Simulation summary

With optB88-vdW//r2SCAN+rVV10, we obtain for acetylacetone (enol) adsorbed on hydroxylated m-ZrO<sub>2</sub>(-111) with 4.5 bridging OH/nm² (1.33 nm² supercell) (remark: not checked against measurements) an E<sub>ads</sub> of the molecule (negative = bound) of -1.22 eV.
With DD-r2SCAN, we obtain for a pair made of a N atom occupying an O lattice site and H at an interstitial site in monoclinic hafnium(IV) oxide (O site, CN = 3 (Hf), d<sub>avg</sub> = 2.08 Å, M = 0 μB (q = +2), 1 μB (q = +1)) (remark: a lower electronic state was found; one charge is never the lowest (negative U); such values missed their lab check) a Franck–Condon shift d<sub>FC</sub> in charge state +2, from the geometry of charge state +1 of 3.08 eV and a Franck–Condon shift d<sub>FC</sub> in charge state +1, from the geometry of charge state +2 of 3.83 eV.
Calculations on N at an interstitial site in Al<sub>2</sub>La (space group Fd-3m) with RPBE + defect scattering theory (remark: not checked against measurements) yield a Δρ<sub>0</sub>/c in the dilute limit of 30.4 μΩ cm per at.%.
Calculations on single K adatom on a free-standing pristine 1H-WS<sub>2</sub> monolayer with rev-vdW-DF2 on r2SCAN+rVV10 geometries (remark: not checked against measurements) yield a penetration barrier through the sheet from the landing site of 11.32 eV.
Calculations on RuH(PF<sub>3</sub>)<sub>2</sub>* → RuH(PF<sub>3</sub>)* + PF<sub>3</sub>* on Al-terminated RuAl(100) with RPBE//rev-vdW-DF2 (remark: only an estimate, as no saddle converged) yield an activation energy (E<sub>a</sub>) relative to the adsorbed reactant state of 2.02 eV.
Calculations on the C–Co pair (neutral atoms, isolated) (lowest state identified, atoms colliding head-on, vs. initial relative kinetic energy) with scalar-relativistic MP2 (remark: not checked against measurements; far from CCSD(T), as second order isn't enough) yield a classical turning point at 1 eV of 1.114 angstrom, a classical turning point at 3 eV of 1.082 angstrom and a classical turning point at 10 eV of 0.996 angstrom.
With r2SCAN+rVV10, we obtain for polar o-Hf<sub>0.5</sub>Zr<sub>0.5</sub>O<sub>2</sub> with 6.25% of the cations replaced by Be and 3.12% of the O sites left vacant as compensation (zero external stress, single Hf<sub>15</sub>Zr<sub>15</sub>Be<sub>2</sub>O<sub>62</sub> SQS cell, concerted ferroelectric switching via tetragonal geometry) (remark: not checked against measurements; the tetragonal structure is distorted; the reversed state isn't stable) an energy barrier to attain the tetragonal phase of 21.7 meV per formula unit.
Calculations on Fe at an interstitial site in 4H-carborundum (4H polytype, charge +1, spin 3/2, about C3v symmetry, nucleus: Si with 4 C at 1.81 to 2.01 Å and 1 Fe at 2.15 Å, 2.15 Å from the atom with the most spin, mean of 3 alike) with r2SCAN on HSE06 geometries (remark: the isotropic part lacks core polarization) yield an isotropic hyperfine constant a(²⁹Si) of 6.05 MHz and a silicon-29 dipolar hyperfine coupling constant (A∥ − A<sub>iso</sub>)/2 of -0.77 MHz.
With DD-RSH-CAM, we obtain for a Ti atom occupying a Zn lattice site in sphalerite zinc monoselenide (remark: this method missed its lab check on levels) a zero-phonon line energy E<sub>ZPL</sub> for capture of a hole by the defect with charge 0 of 1.57 eV, a Franck–Condon shift for hole capture at charge 0 of 0.32 eV, a mean energy of the phonons coupled to hole capture by a centre of charge 0 of 26 meV, a lower limit on the Huang–Rhys factor for hole capture by a center of charge 0 of 12.1, a classical barrier for nonradiative hole capture in charge state 0 of 1.25 eV and a luminescence peak if a centre of charge 0 captures a hole radiatively of 1.26 eV.
Calculations on C on Si's site in α-quartz SiO2 (space group P3221) (charge -1, spin 1/2, about C1 symmetry, nucleus: Si with 4 O at 1.60 to 1.63 Å, 2.9 Å from the atom with the most spin) with DFT-HSE06 (remark: this charge is never the stable one; the isotropic part lacks core polarization) yield an isotropic hyperfine constant a(²⁹Si) of -60.4 MHz and a silicon-29 dipolar hyperfine coupling constant (A∥ − A<sub>iso</sub>)/2 of -4.02 MHz.
Calculations on the dissociation of adsorbed RuO<sub>2</sub> into adsorbed RuO and O on Si-precovered Ru(0001) (15.7 Si atoms per nm²) (surface cell area 1.02 nm²) with harmonic transition-state theory on rev-vdW-DF2 (remark: this method missed its lab check on clean surfaces' barriers; the layer is metastable; no saddle was found on the path) yield a log10(k<sub>f</sub>/s⁻¹) at 200 °C of 12.7, a log10(k<sub>f</sub>/s⁻¹) at 300 °C of 12.9, a log10(k<sub>f</sub>/s⁻¹) at 400 °C of 13.1, a base-10 logarithm of the per-site reverse rate constant in s⁻¹ at 300 °C and unit coverages of 9.7 and a log10 of the reaction probability per gas-surface collision at 300 °C of 0.0.
Calculations on a Bi atom occupying a Ga lattice site in IGZO (space group R3m) with r2SCAN with HSE06 band edges (remark: spin-orbit coupling matters here, and is left out; the host's gap may be too narrow) yield a (+1/+2) thermodynamic transition level above the valence band edge of 1.01 eV, a (+1/+2) thermodynamic transition level below the conduction band edge of 2.01 eV, a (0/+1) thermodynamic transition level above the valence band edge of 1.52 eV and a (0/+1) thermodynamic transition level below the conduction band edge of 1.51 eV.
Calculations on the aqueous cleavage of the Si-O bond of Si(CH=CH2)(OH)2-OSiH3 (a cluster model of a low-k film or a silane's monolayer) by H3PO4 (3 additional explicit water molecules, 1 M etchant, associative mechanism, second alternative to the lowest pathway found) with LC-ωPBE-D3(BJ)/SMD//B3LYP-D4 (remark: this method missed its lab check) yield a Gibbs free energy barrier at 25 °C (largest rise from the reactants or any preceding minimum) of 87.9 kJ mol⁻¹.
Calculations on the band of the symmetric Ge-H stretch of GeH3 bonded to Ge (one mode per cell) at the reacting site before the step GeH3* → GeH* + H2(g) (at two bonded surface atoms (Ge-GeH3 and Ge-H)) on H-terminated Si(110) (apart from the reaction site) (cell area 1.3 nm²) with rev-vdW-DF2 (remark: not checked against measurements) yield an infrared intensity per cell for polarization perpendicular to the surface of 44 km/mol.
Calculations on LaCu2Ge2 (space group I4/mmm) (r2SCAN structure) with DFT-PBEsol yield a ρ₀λ product along a (constant mean free path approximation) of 17.0 ×10⁻¹⁶ Ω m², a ρλ along the c axis at constant λ of 13.0 ×10⁻¹⁶ Ω m² and a ρ<sub>0λ</sub> from the directionally averaged conductivity in the constant-mean-free-path approximation of 15.4 ×10⁻¹⁶ Ω m².
Calculations on the reaction N-H* + MoCl5 → N-MoCl4* + HCl at a full inhibitor layer of pinacolborane (bound by HBpin + H* → BC6H12O2* + H2; 1.7 per nm²) on a-Si<sub>3</sub>N<sub>4</sub> slab terminated by NH<sub>2</sub> (4.3 nm⁻²) and NH (4.3 nm⁻²) (1.16 nm² supercell) with r2SCAN+rVV10 (remark: one patch of a glass that a learned potential made; the slab has a lower form) yield a Bader charge on the reacting H atom in the transition state of 0.41 e, a Bader charge on the reacting Mo atom in the transition state of 2.03 e and a Bader charge on the reacting Cl atom in the transition state of -0.53 e.
With vdW-DF2, we obtain for AlCl3 adsorbed on bare Cu(110) (coverage 0.93 per nm², intact) (remark: the same calculation in r2SCAN+rVV10 missed its lab check) an adsorption energy relative to ½ Al<sub>2</sub>Cl<sub>6</sub> of -0.60 eV.
With r2SCAN+rVV10, we obtain for tetragonal (P42/nmc) ZrO2 with Al on 6.25% of the cation sites and V on 6.25% of the cation sites (stress-free, one quasi-random Zr28Al2V2O64 cell) (remark: the tetragonal cell is distorted, and is tetragonal only on average) a mean Z* of Al of 3.24 e, a mean Z* of Zr of 5.41 e, a mean Z* of V of 4.73 e and a mean Z* of O of -2.62 e.
Calculations on Si-H bond cleavage in Si(GeH<sub>3</sub>)<sub>2</sub>(OH)-H (SiGe cluster model) by aqueous HF (3 additional explicit water molecules, 1 M etchant, associative mechanism) with PBE0-D3(BJ)/SMD//B3LYP-D4 (remark: this method missed its lab check; the change with temperature is unreliable) yield a common logarithm of the transition-state theory (TST) rate per bond per second in 1 molar etchant at 80 °C of 2.1.
With ωB97M(2)//PBE0-D3(BJ), we obtain for the gas-phase reaction SiMe3(acac) → SiMe2(acac) + Me (acac: acetylacetonato) a BDE_298 of 189.3 kJ mol⁻¹.
With DFT-PBEsol, we obtain for Co at the bcc W Σ9 (114)[1-10] symmetric tilt GB (A = 0.85 nm² per solute) (remark: only its sign in r2SCAN was checked against measurements) a Rice-Wang strengthening energy per solute atom (positive = strengthening, negative = embrittling), solute in its most stable site on either fracture surface of 0.00 eV.
With PBE0-D3(BJ)/SMD//B3LYP-D4, we obtain for the aqueous SiF<sub>3</sub>-OSi(OH)<sub>2</sub>F + H<sub>3</sub>PO<sub>4</sub> reaction (Si–O cleavage, SiO<sub>2</sub> cluster model) (3 additional explicit water molecules, 1 M etchant, associative mechanism) (remark: this method missed its lab check) a free energy of the fourth transition state (Si–O bond breaking with hydrogen transfer) with respect to the isolated reactants at 25 °C of 38.7 kJ mol⁻¹ and a ΔG of the product complex vs. separated reactants (25 °C) of 21.6 kJ mol⁻¹.
Calculations on the gas-phase dissociative electron attachment e⁻ + BH2(NMe2) → BH2 + NMe2⁻ with r2SCAN-D4//ωB97X-D3(BJ) (remark: not checked against measurements) yield a thermodynamic energy threshold E<sub>thr</sub> at 0 K of 4.92 eV.
Calculations on the reaction O-H* + MoO2Cl2 → O-MoO2Cl* + HCl at a full inhibitor layer of acetic acid (bound by AcOH + OH* → C2H3O2* + H2O; 3.4 per nm²), less one molecule per cell, on amorphous WO<sub>3</sub> with an OH density of 4.1 nm⁻², as a model of native W oxide (1.46 nm² supercell) with ωB97M-V//r2SCAN+rVV10 (remark: not checked against measurements; one patch of a glass that a learned potential made) yield an apparent barrier (transition state vs. separated reactants) of 0.06 eV, an E<sub>TS</sub> − E<sub>IS</sub>, with the adsorbed state as initial state (IS) of 0.91 eV, a shift of the transition-state energy by the inhibitor, inhibited less uninhibited surface, each at its best site of 0.27 eV and a ΔE<sub>r</sub> for forming the adsorbed products from the non-interacting reactants of -0.30 eV.